MgTa0.214Bi1.786O6 (space group P42/mnm), random alloy | r²SCAN | alloy formation energy relative to the end members: 6.5 meV per atom | enthalpic interaction parameter: 0.306 eV per shared site | crystal density: 7.81 g/cm^3 | volume in excess of the Vegard's law prediction: 0.1 %
MnNi0.75Pd0.25 (space group P4/mmm, #123), random alloy | r²SCAN | alloy formation energy relative to the end members: 43.1 meV per atom | enthalpic interaction parameter: 0.460 eV per shared site | net spin magnetic moment per atom: 0.00 μ_B/atom | crystal density: 8.25 g/cm^3 | volume in excess of the Vegard's law prediction: -3.1 %
Au0.508Pd0.492 (space group Fm-3m, #225), random alloy | r²SCAN | alloy formation energy relative to the end members: -79.3 meV per atom | enthalpic interaction parameter: -0.317 eV per shared site | net spin magnetic moment per atom: 0.00 μ_B/atom | crystal density: 15.61 g/cm^3 | volume in excess of the Vegard's law prediction: -0.2 %
Tb0.767Mg0.233S (space group Fm-3m, #225), random alloy | r²SCAN | alloy formation energy relative to the end members: 49.8 meV per atom | enthalpic interaction parameter: 0.557 eV per shared site | crystal density: 6.43 g/cm^3 | volume in excess of the Vegard's law prediction: 1.2 %